When HfZrW2Mo2 (Imm2) (biaxially strained by +2.25% in the (001) plane) is calculated with GGA-PBE, the electronic density of states near the Fermi level (within about 0.2 eV) is 0.500 states/eV per atom.

We ran LDA on Bi2SbS3 (P-3m1) (pressure: 2 GPa) and found that its ΔV/V0 is -2.920 %.

When CdMgZn2Se2Te2 (Cmm2) is calculated with GGA-PBE, the formation energy is -0.7 eV per atom.

When Be2SbI (P3m1) is calculated with PBE+D3(BJ), the formation energy is 0.1 eV per atom.

When GaAl3Sb4 (Pmm2) is calculated with PET-OMAD-S (machine-learned potential), the cell volume per atom is 28 Å³/atom.

We ran r²SCAN on Pb2TaSnO6 (P4/mmm) (at the lattice parameters of Ca2TaSnO6) and found that its average nearest-neighbor distance is 2.160 angstrom and its mean Pb-site bond distance (CN = 12) is 2.845 angstrom.

We ran PET-OMAD-S (machine-learned potential) on Cd3ZnTe4 (Cm) (biaxially strained by +3% in the (001) plane, cell otherwise fixed) and found that its ΔE vs. the undeformed cell is 15.74 meV atom⁻¹ and its average in-plane stress (tensile positive) is 2.427 GPa.

We ran GGA-PBEsol on InAlGe (P6_3/mmc) (pressure: 8 GPa) and found that its cell volume per atom is 18 Å³/atom.

When Rb2MoCl6 (Fm-3m) is calculated with GGA-PBE, the cell volume per atom is 30 Å³/atom.

When Li2AgCl3 (Immm) is calculated with r2SCAN+D3(BJ), the direction-averaged hole mass mh (harmonic mean) is 1.332 m₀.

When TaOSe (Cmmm) is calculated with MACE-MPA-0 (machine-learned potential), the lowest zone-center optical phonon frequency (negative if imaginary) is 34.77 cm⁻¹.

When InScO3 (P63/mmc) is calculated with GGA-PBEsol (remark: without LO-TO splitting), the highest-frequency Γ mode without LO–TO splitting is 634 cm⁻¹.

When SrCaRuO4 (I4mm) is calculated with GGA-PBE, the unit cell dimension a is 3.850 angstrom, the lattice constant c is 12.59 angstrom, the ρ_calc is 5.209 g/cc and the average nearest-neighbor distance is 2.088 angstrom.

We ran GGA-PBE on RuCo (R-3m) and found that its cell volume per atom is 12 Å³/atom.

When NiAsSe3 (C2/m) (biaxially strained by -3.6% in the (001) plane) is calculated with rev-vdW-DF2, the cell volume per atom is 21 Å³/atom.

We ran GGA-PBE on CoPdSi2 (P21) (-0.8% biaxial strain in the (001) plane) and found that its calculated bandgap is 0.0 eV.